Computed values

crystal  space group  theory  result
Sn3Si4C3  #160  HISS  volume per atom 17.4 A^3/atom
Mo  #66  HISS  density of states within about 0.2 eV of the Fermi energy 0.802 states/eV per atom